First-principles data

With DFT-PBE, we obtain for YCo3Ni2 [Cmmm, no. 65] (remark: doubtful: it includes the strain energy of another functional's geometry) an energy of mixing ΔE_mix (reference states: YNi5 and YCo5, both in space group P6/mmm) of 29.80 meV/atom.